First-principles data

Crystal; Space group; Case; Functional; Remark; Result
MgZnSnSe₄ (magnesium zinc tin selenide); I4̄, tetragonal; p-type carriers; r2SCAN + spin-orbit coupling; -; "Seebeck coefficient at 600 K and a carrier concentration of 1e+18 cm⁻³ 651 μV K⁻¹; Seebeck coefficient at 600 K and a carrier concentration of 1e+19 cm⁻³ 454 μV K⁻¹; Seebeck coefficient at 600 K and a carrier concentration of 1e+20 cm⁻³ 268 μV K⁻¹; Seebeck coefficient at 600 K and a carrier concentration of 1e+21 cm⁻³ 120 μV K⁻¹"
MgMoO₄ (magnesium molybdenum oxide); C2/c, monoclinic; p-type carriers; r2SCAN + spin-orbit coupling; -; "Seebeck coefficient at 600 K and a carrier concentration of 1e+18 cm⁻³ 691 μV K⁻¹; Seebeck coefficient at 600 K and a carrier concentration of 1e+19 cm⁻³ 492 μV K⁻¹; Seebeck coefficient at 600 K and a carrier concentration of 1e+20 cm⁻³ 296 μV K⁻¹; Seebeck coefficient at 600 K and a carrier concentration of 1e+21 cm⁻³ 119 μV K⁻¹"
RbGaCl4; Pnma; electrons; r2SCAN + spin-orbit coupling; -; "Seebeck coefficient at 600 K and a carrier concentration of 1e+18 cm⁻³ -533 μV K⁻¹; Seebeck coefficient at 600 K and a carrier concentration of 1e+19 cm⁻³ -337 μV K⁻¹; Seebeck coefficient at 600 K and a carrier concentration of 1e+20 cm⁻³ -164 μV K⁻¹; Seebeck coefficient at 600 K and a carrier concentration of 1e+21 cm⁻³ -61 μV K⁻¹"
Ag2 Cd1 S2 Se2 Si1; C2, monoclinic; conduction-band electrons; HSE06 + spin-orbit coupling; -; "Seebeck coefficient at 600 K and a carrier concentration of 1e+18 cm⁻³ -371 μV K⁻¹; Seebeck coefficient at 600 K and a carrier concentration of 1e+19 cm⁻³ -185 μV K⁻¹; Seebeck coefficient at 600 K and a carrier concentration of 1e+20 cm⁻³ -59 μV K⁻¹"
Ba2 S4 Si1; P2₁/m, monoclinic; p-type carriers; HSE06 + spin-orbit coupling; -; "Seebeck coefficient at 600 K and a carrier concentration of 1e+18 cm⁻³ 691 μV K⁻¹; Seebeck coefficient at 600 K and a carrier concentration of 1e+19 cm⁻³ 493 μV K⁻¹; Seebeck coefficient at 600 K and a carrier concentration of 1e+20 cm⁻³ 296 μV K⁻¹; Seebeck coefficient at 600 K and a carrier concentration of 1e+21 cm⁻³ 117 μV K⁻¹"
RuSi4P4; P1; electrons; r2SCAN + spin-orbit coupling; -; "Seebeck coefficient at 600 K and a carrier concentration of 1e+18 cm⁻³ -617 μV K⁻¹; Seebeck coefficient at 600 K and a carrier concentration of 1e+19 cm⁻³ -421 μV K⁻¹; Seebeck coefficient at 600 K and a carrier concentration of 1e+20 cm⁻³ -238 μV K⁻¹; Seebeck coefficient at 600 K and a carrier concentration of 1e+21 cm⁻³ -105 μV K⁻¹"
Ca3 O5 Si1; P6₃mc, hexagonal; conduction-band electrons; HSE06 + spin-orbit coupling; -; "Seebeck coefficient at 600 K and a carrier concentration of 1e+18 cm⁻³ -491 μV K⁻¹; Seebeck coefficient at 600 K and a carrier concentration of 1e+19 cm⁻³ -296 μV K⁻¹; Seebeck coefficient at 600 K and a carrier concentration of 1e+20 cm⁻³ -123 μV K⁻¹"
Hg3BeTe4; I-42m; holes; r2SCAN + spin-orbit coupling; The undoped crystal's own electrons and holes change the coefficient by 10 μV/K or more up to 10¹⁹ per cm³ at 600 K and up to 10¹⁹ at 900 K, and the second set's often at heavier doping and lower temperature too. Those values, of which some even have their sign reversed, hang on the gap, and on giving electrons and holes the same relaxation time. r2SCAN usually makes a gap too narrow. HSE06 gives these bands a gap of 0.60 eV; "Seebeck coefficient at 600 K and a carrier concentration of 1e+18 cm⁻³ 43 μV K⁻¹; Seebeck coefficient at 600 K and a carrier concentration of 1e+19 cm⁻³ 320 μV K⁻¹; Seebeck coefficient at 600 K and a carrier concentration of 1e+20 cm⁻³ 163 μV K⁻¹; Seebeck coefficient at 600 K and a carrier concentration of 1e+21 cm⁻³ 54 μV K⁻¹"
BaCa2Si3O9; P-1; electrons; r2SCAN + spin-orbit coupling; -; "Seebeck coefficient at 600 K and a carrier concentration of 1e+18 cm⁻³ -482 μV K⁻¹; Seebeck coefficient at 600 K and a carrier concentration of 1e+19 cm⁻³ -287 μV K⁻¹; Seebeck coefficient at 600 K and a carrier concentration of 1e+20 cm⁻³ -116 μV K⁻¹"
stillwellite-type BaBPO₅; -; p-type carriers; r2SCAN + spin-orbit coupling; -; "Seebeck coefficient at 600 K and a carrier concentration of 1e+18 cm⁻³ 700 μV K⁻¹; Seebeck coefficient at 600 K and a carrier concentration of 1e+19 cm⁻³ 501 μV K⁻¹; Seebeck coefficient at 600 K and a carrier concentration of 1e+20 cm⁻³ 304 μV K⁻¹; Seebeck coefficient at 600 K and a carrier concentration of 1e+21 cm⁻³ 110 μV K⁻¹"
BaSrZn2O2Te2; P3m1; holes; HSE06 + spin-orbit coupling; -; "Seebeck coefficient at 600 K and a carrier concentration of 1e+18 cm⁻³ 520 μV K⁻¹; Seebeck coefficient at 600 K and a carrier concentration of 1e+19 cm⁻³ 324 μV K⁻¹; Seebeck coefficient at 600 K and a carrier concentration of 1e+20 cm⁻³ 143 μV K⁻¹; Seebeck coefficient at 600 K and a carrier concentration of 1e+21 cm⁻³ 40 μV K⁻¹"
NaCl-type TbAs; -; conduction-band electrons; DFT-HSE06; -; "Seebeck coefficient at 600 K and a carrier concentration of 1e+18 cm⁻³ -10 μV K⁻¹; Seebeck coefficient at 600 K and a carrier concentration of 1e+19 cm⁻³ -10 μV K⁻¹; Seebeck coefficient at 600 K and a carrier concentration of 1e+20 cm⁻³ -12 μV K⁻¹; Seebeck coefficient at 600 K and a carrier concentration of 1e+21 cm⁻³ -25 μV K⁻¹"
K2H7P3O9; P-1; holes; HSE06 + spin-orbit coupling; The holes are so heavy that they may hop rather than move in bands, which the calculation assumes; "Seebeck coefficient at 600 K and a carrier concentration of 1e+18 cm⁻³ 782 μV K⁻¹; Seebeck coefficient at 600 K and a carrier concentration of 1e+19 cm⁻³ 583 μV K⁻¹; Seebeck coefficient at 600 K and a carrier concentration of 1e+20 cm⁻³ 385 μV K⁻¹; Seebeck coefficient at 600 K and a carrier concentration of 1e+21 cm⁻³ 186 μV K⁻¹"
NbNiTe₅ (niobium nickel telluride); Cmcm, orthorhombic; conduction-band electrons; HSE06 + spin-orbit coupling; -; "Seebeck coefficient at 600 K and a carrier concentration of 1e+18 cm⁻³ 1 μV K⁻¹; Seebeck coefficient at 600 K and a carrier concentration of 1e+19 cm⁻³ 1 μV K⁻¹; Seebeck coefficient at 600 K and a carrier concentration of 1e+20 cm⁻³ 2 μV K⁻¹; Seebeck coefficient at 600 K and a carrier concentration of 1e+21 cm⁻³ 2 μV K⁻¹"
Ba1 P4 Te2; Pnma, orthorhombic; conduction-band electrons; r2SCAN + spin-orbit coupling; -; "Seebeck coefficient at 600 K and a carrier concentration of 1e+18 cm⁻³ -568 μV K⁻¹; Seebeck coefficient at 600 K and a carrier concentration of 1e+19 cm⁻³ -374 μV K⁻¹; Seebeck coefficient at 600 K and a carrier concentration of 1e+20 cm⁻³ -204 μV K⁻¹; Seebeck coefficient at 600 K and a carrier concentration of 1e+21 cm⁻³ -94 μV K⁻¹"
lanarkite-type Pb₂O(SeO₄); -; conduction-band electrons; r2SCAN + spin-orbit coupling; -; "Seebeck coefficient at 600 K and a carrier concentration of 1e+18 cm⁻³ -571 μV K⁻¹; Seebeck coefficient at 600 K and a carrier concentration of 1e+19 cm⁻³ -374 μV K⁻¹; Seebeck coefficient at 600 K and a carrier concentration of 1e+20 cm⁻³ -184 μV K⁻¹; Seebeck coefficient at 600 K and a carrier concentration of 1e+21 cm⁻³ -54 μV K⁻¹"